Calculated properties

- bare InP(110), reaction AsH3(g) → AsH2* + H* (dissociative adsorption; AsH2 goes to the In atom and H to the P atom) at two top atoms that surface each other across a trough (bare In and bare P), cell area 1.47 nm²: r²SCAN+rVV10 (remark: charges from the smooth valence density) total Bader charge of the atoms that came from the gas (at the transition state) -0.08 e, total Bader charge of the atoms that came from the gas (with the products adsorbed) -0.70 e
- clean Mo(110), Ru atom (bonded to 8 C, and to Mo of the surface) of intact adsorbed RuCpEt(CO)2, areal coverage of 0.89 per square nanometer: RPBE ΔSCF on r²SCAN+rVV10 geometries (remark: not checked against measurements; less sure for a transition metal in a compound) core-level Ru 3d5/2 binding-energy shift (relative to Ru bonded to 8 C in gaseous RuCpEt(CO)2, after adding the adsorbate-free surface's work function) -2.08 eV
- gaseous Al(C2H5)F2: PBE0-D3(BJ) dipole moment 2.40 D, HOMO energy -8.52 eV, calculated HOMO-LUMO gap 7.64 eV, zero-point energy 183.4 kJ/mol, standard entropy at 298 K 346 J/(mol K)
- a-InGaZnO (In:Ga:Zn = 4:2:3), Zn atom (neighbours O at 1.91, 2.02, 2.14 and 2.22 Å; H at 1.76 Å; nearest metal Zn at 2.72 Å; 1.76 Å from the defect) at interstitial H (charge -1; as H on metal; nearest metals Zn at 1.8 Å, In at 1.9 Å, Zn at 3.0 Å, Zn at 3.1 Å and In at 3.2 Å): LAK on r²SCAN geometries (remark: such values missed their lab check; a learned potential made the glass; usually not the lowest form at this charge) quadrupole coupling C_Q of ⁶⁷Zn -23.1 MHz, field-gradient asymmetry η 0.68
- α-cristobalite SiO₂(101) slab terminated with NH₂ at 4.9 groups/nm², (dimethylamino)trimethylsilane adsorbed, at a gas pressure of 10 Pa, in a 1.63 nm² simulation cell: transition-state theory on HSE06-D3(BJ)//r²SCAN+rVV10 (remark: not checked against measurements; the slab has a lower form; the surface is metastable, as it has a lower form) log10 of the equilibrium fractional coverage by the intact molecule, ignoring reactions (250 °C) -6.9
- addition reaction WO₂Cl₂ + SiH₄ → WO(SiH₃)(OH)Cl₂ in the gas phase: transition-state theory with Eckart tunneling on PBE0-D3(BJ)//ωB97X-D3(BJ) (remark: not checked against measurements; may be far slower at low pressure) log10 of the rate constant in cm³ molecule⁻¹ s⁻¹ (100 °C, high-pressure limit) -33.0, log10 of the rate constant in cm³ molecule⁻¹ s⁻¹ (200 °C, high-pressure limit) -28.9, log10 of the rate constant in cm³ molecule⁻¹ s⁻¹ (300 °C, high-pressure limit) -26.2, log10 of the rate constant in cm³ molecule⁻¹ s⁻¹ (400 °C, high-pressure limit) -24.1
- amorphous InGaZnO4 of low density (5.53 g/cm³), H atom (neighbours Zn at 1.63 Å (which has 3 O), In at 1.89 Å (4 O); nearest O at 2.73 and 2.77 Å) at an O vacancy holding two H (charge 0; as two H on metals; the missing O was bonded to 1 In, 1 Ga and 1 Zn; nearest metals Zn at 2.6 Å, In at 2.6 Å, Ga at 2.7 Å, Zn at 2.9 Å and Zn at 3.2 Å): LAK on r²SCAN geometries (remark: such values missed their lab check, which had only other elements; a learned potential made the glass) quadrupole coupling C_Q of ²H 0.085 MHz, field-gradient asymmetry η 0.12
- clean Si(001)-2x1, reaction SiH3CH3(g) → SiH2CH3* + H* (dissociative adsorption; SiH2CH3 goes to the Ge atom and H to the Si atom) at the two atoms of one dimer (bare Si and bare Ge), 2.36 nm² supercell: transition-state theory on r²SCAN+rVV10 (remark: this method missed its lab check on barriers) log10 of the rate of crossing the barrier in s⁻¹ (from the gas at 1 Torr, per free site, 400 °C) 3.2, log10 of the rate of crossing the barrier in s⁻¹ (from the gas at 1 Torr, per free site, 600 °C) 2.9, log10 of the rate of crossing the barrier in s⁻¹ (from the gas at 1 Torr, per free site, 800 °C) 2.8, log10 of the rate of crossing the barrier in s⁻¹ (from the gas at 1 Torr, per free site, 1000 °C) 2.8, log10 of the rate constant of crossing the barrier in s⁻¹ (from the adsorbed state, 400 °C) 9.4, log10 of the rate constant of crossing the barrier in s⁻¹ (from the adsorbed state, 600 °C) 10.1
- clean Ru(0001), bis(2,4-dimethylpentadienyl)ruthenium adsorbed on a full inhibitor layer of butanethiol (bound by BuSH → C4H9S* + ½ H2; 5.7 per nm²), less one molecule per cell,, surface cell area 1.57 nm²: rev-vdW-DF2//r²SCAN+rVV10 (remark: not checked against measurements) molecular adsorption energy (negative if bound) -0.58 eV
- C (carbon) (Fd-3m), slip by 1/6[11-2] on (111), glide set, 2% biaxial tensile strain in the slip plane: HSE06 on r²SCAN geometries (remark: not checked against measurements) unstable stacking fault energy (relaxed only along the normal) 5648 mJ/m², fault energy after the whole slip (relaxed only along the normal) 426 mJ/m²
- gas-phase reaction WCl4(NH2)2 → WCl3(NH2)2 + Cl: a collision-limit estimate on ωB97M-V//PBE0-D3(BJ) (remark: not checked against measurements) log10 of an upper bound on the high-pressure rate constant in s⁻¹ (200 °C) -3.0, log10 of an upper bound on the high-pressure rate constant in s⁻¹ (300 °C) 0.6, log10 of an upper bound on the high-pressure rate constant in s⁻¹ (400 °C) 3.1
- NiAl (nickel monoaluminide) (Pm-3m), free-standing 0.42 nm diameter [111] nanowire, 6 atoms per unit cell, composition Al₃Ni₃: PBEsol on rescaled r²SCAN geometries density of states at the Fermi level 0.744 states/(eV atom)